Calculated properties

We ran PBE0-D3(BJ)/SMD//B3LYP-D4 on the wet-etch step in which aqueous NH₂OH, reacting through its O, breaks the Si-O bond of Si(OSiH₃)₃-OH (cluster model for SiO₂) (3 additional explicit water molecules, 1 M etchant, associative mechanism) (remark: this method missed its lab check) and found that its relative Gibbs energy of the pre-reactive complex (25 °C, separated reactants as zero) is 18.1 kJ mol⁻¹, its Gibbs free energy change at 25 °C from the separated reactants to transition state 1 (Si-O bond-forming step) is 52.3 kJ mol⁻¹, its Gibbs free energy of the first intermediate (adduct) relative to the separated reactants at 25 °C is 34.0 kJ mol⁻¹, its Gibbs free energy of the second intermediate (adduct) relative to the separated reactants at 25 °C is 74.3 kJ mol⁻¹, its relative Gibbs energy of TS3 (Si-O scission, 25 °C, separated reactants = 0) is 82.5 kJ mol⁻¹ and its Gibbs free energy of the product complex relative to the separated reactants at 25 °C is 39.8 kJ mol⁻¹.
We ran ωB97M-V/C-PCM//B3LYP-D4 on the aqueous cleavage of the Si-O bond of SiH-O at a corner of the cage Si4O6, whose other corners bear H (a cluster model of hydrogen silsesquioxane) by HF with H3O⁺ (3 extra explicit H2O, [preassociated etchant] = 1 M, associative mechanism) (remark: this method missed its lab check) and found that its relative Gibbs energy of the pre-reactive complex (25 °C, separated reactants as zero) is 39.2 kJ mol⁻¹, its ΔG‡(TS1) vs. separated reactants (Si–F formation + H transfer, 25 °C) is 59.7 kJ mol⁻¹, its G_rel of the intermediate (adduct, 25 °C, separated reactants as reference) is 57.8 kJ mol⁻¹ and its Gibbs free energy of the product complex relative to the separated reactants at 25 °C is -52.8 kJ mol⁻¹.